We ran DFT (PBEsol) on PbZn3SSe3 (Cm) and found that its ΔH_f is -0.55 eV atom⁻¹.
We ran SevenNet-l3i5 (machine-learned potential) on Ga7P3Bi3Sb (R3m) and found that its bulk elastic modulus is 49 GPa.